First-principles data

[DFT (r2SCAN)] Ta₃IrN (tantalum iridium nitride) in Cmcm, #63, 193Ir Mössbauer effect: isomer shift against Ir metal (Ir) = 1.31 mm/s
[DFT (r2SCAN)] Y-Ir-Zn compound Y₁₁Ir₄Zn₉ in Cmmm, #65, 193Ir Mössbauer effect: isomer shift against Ir metal (Ir) = 2.14 mm/s
[DFT (r2SCAN)] AgBi₂IrO₆ (silver bismuth iridium oxide) in R3, #146, 193Ir Mössbauer effect: isomer shift against Ir metal (Ir) = -0.75 mm/s
[DFT (r2SCAN)] La-Ir-Pt compound LaIrPt in Imma, #74, 193Ir Mössbauer effect: isomer shift against Ir metal (Ir) = 0.65 mm/s
[DFT (r2SCAN)] FeIrO₄ (iron iridium oxide) in P2/c, #13, 193Ir Mössbauer effect: isomer shift against Ir metal (Ir) = -0.26 mm/s
[r2SCAN+rVV10] BiIrF₈ (bismuth iridium fluoride) in P2₁/m, #11, 193Ir Mössbauer effect: isomer shift against Ir metal (Ir) = -0.44 mm/s
[DFT (r2SCAN)] Rb2La2IrO7 in R-3c, 193Ir Mössbauer spectrum: isomer shift against Ir metal (Ir) = 1.03 mm/s
[r2SCAN+rVV10] Ba₂RuIrGe₂ (barium ruthenium iridium germanide) in P4̄m2, #115, 193Ir Mössbauer effect: isomer shift against Ir metal (Ir) = -0.22 mm/s
[DFT (r2SCAN)] Rh-Ir-Ga-Al compound RhIrGaAl in F4̄3m, #216, 193Ir Mössbauer effect: isomer shift against Ir metal (Ir) = -0.73 mm/s, quadrupole splitting (Ir) = 0.00 mm/s
[r2SCAN+rVV10] Sr-Mg-Ir compound Sr₂MgIr in R3m, #160, 193Ir Mössbauer effect: isomer shift against Ir metal (Ir) = 1.70 mm/s
[DFT (r2SCAN)] Sr₂IrO₃ (strontium iridium oxide) in Immm, #71, 193Ir Mössbauer effect: isomer shift against Ir metal (Ir) = -0.46 mm/s
[DFT (r2SCAN)] Sc-Ir-Pd-Zn compound Sc₄Ir₂PdZn in R3̄m, #166, 193Ir Mössbauer effect: isomer shift against Ir metal (Ir) = 1.93 mm/s